First-principles data

ωB97M-V//PBE0-D3(BJ) predicts that the gas-phase reaction SiBr(NMe2)3 → Si(NMe2)3 + Br has a DH_298 (bond dissociation enthalpy) of 426.4 kJ mol⁻¹, a ΔG_rxn at 298 K and 1 bar of 385 kJ mol⁻¹, a ΔG_rxn at 500 K and 1 bar of 357 kJ mol⁻¹ and a ΔG_rxn at 700 K and 1 bar of 328 kJ mol⁻¹.
PBE0-D3(BJ) gives the gas-phase reaction BH2(NCO) → BH2 + NCO (remark: not checked against measurements) a DH_298 (bond dissociation enthalpy) of 573.9 kJ mol⁻¹ and a reaction entropy at 298 K and 1 bar of 145 J/(mol K).
ωB97M-V//PBE0-D3(BJ) gives the gas-phase reaction Bi(OSiMe3)3 → Bi(OSiMe3)2 + OSiMe3 (remark: not checked against measurements) a DH_298 (bond dissociation enthalpy) of 349.8 kJ mol⁻¹, a ΔG_rxn at 298 K and 1 bar of 288 kJ mol⁻¹, a ΔG_rxn at 500 K and 1 bar of 244 kJ mol⁻¹ and a ΔG_rxn at 700 K and 1 bar of 200 kJ mol⁻¹.
ωB97M-V//PBE0-D3(BJ) gives the gas-phase reaction MoO2Et2 → MoO2Et + Et a DH_298 (bond dissociation enthalpy) of 254.9 kJ mol⁻¹, a ΔG_rxn at 298 K and 1 bar of 202 kJ mol⁻¹, a ΔG_rxn at 500 K and 1 bar of 164 kJ mol⁻¹ and a ΔG_rxn at 700 K and 1 bar of 127 kJ mol⁻¹.
ωB97M-V//PBE0-D3(BJ) gives the gas-phase reaction BeH2 → BeH + H (remark: not checked against measurements) a DH_298 (bond dissociation enthalpy) of 405.5 kJ mol⁻¹, a ΔG_rxn at 298 K and 1 bar of 371 kJ mol⁻¹, a ΔG_rxn at 500 K and 1 bar of 347 kJ mol⁻¹ and a ΔG_rxn at 700 K and 1 bar of 322 kJ mol⁻¹.
ωB97M(2)//PBE0-D3(BJ) predicts that the gas-phase reaction TeMePh → TeMe + Ph (remark: not checked against measurements; spin-orbit coupling is treated only roughly) has a DH_298 (bond dissociation enthalpy) of 271.9 kJ mol⁻¹.
ωB97M(2)//PBE0-D3(BJ) gives the gas-phase reaction Sb(NHMe)3 → Sb(NHMe)2 + NHMe (remark: not checked against measurements) a DH_298 (bond dissociation enthalpy) of 264.9 kJ mol⁻¹.
r²SCAN-D4//PBE0-D3(BJ) predicts that the gas-phase reaction Ag(hfac)(PF3) → Ag(hfac) + PF3 (hfac: hexafluoroacetylacetonato) (remark: not checked against measurements) has a DH_298 (bond dissociation enthalpy) of 127.5 kJ mol⁻¹.
ωB97M(2)//PBE0-D3(BJ) gives the gas-phase reaction HfCp(OEt)3 → HfCp(OEt)2 + OEt (remark: not checked against measurements) a DH_298 (bond dissociation enthalpy) of 470.1 kJ mol⁻¹.
CCSD(T)//PBE0-D3(BJ) gives the gas-phase reaction Sn(NMe2)2(OiPr)2 → Sn(NMe2)(OiPr)2 + NMe2 (remark: not checked against measurements; the program warned about an electronic state) a DH_298 (bond dissociation enthalpy) of 304.2 kJ mol⁻¹.
ωB97M(2)//PBE0-D3(BJ) predicts that the gas-phase reaction Mn(triaz)2 → Mn(triaz) + triaz (triaz: 1,3-diisopropyltriazenido) (remark: not checked against measurements) has a DH_298 (bond dissociation enthalpy) of 385.8 kJ mol⁻¹.
PBE0-D3(BJ) predicts that the gas-phase reaction Cu(OMe) → Cu + OMe (remark: not checked against measurements) has a DH_298 (bond dissociation enthalpy) of 220.3 kJ mol⁻¹ and a reaction entropy at 298 K and 1 bar of 114 J/(mol K).